Calculations on scheelite-type BaWO₄ with DD-RSH-CAM yield a computed maximum bandgap in the neighbourhood of the Fermi energy of 8.085 eV and a computed occupied-unoccupied gap of 8.085 eV.

Calculations on a Br-on-Te substitution (site 2 of 4) in Cd₇Se₃Te₄ (P1) (1 out of 8) with HSE yield a computed maximum bandgap in the neighbourhood of the Fermi energy of 1.151 eV and a computed occupied-unoccupied gap of 0.000 eV.

With GGA-PBEsol, we obtain for Ga7SeN8 (Cm) (far pair) a computed maximum bandgap in the neighbourhood of the Fermi energy of 0.706 eV and a computed occupied-unoccupied gap of 0.706 eV.

Calculations on a Co-on-Cu substitution (site 2 of 2) in Cu₂NiSnO₄ (P2/m) (12.5% Co substitution) with r²SCAN yield a computed maximum bandgap in the neighbourhood of the Fermi energy of 0.355 eV and a computed occupied-unoccupied gap of 0.355 eV.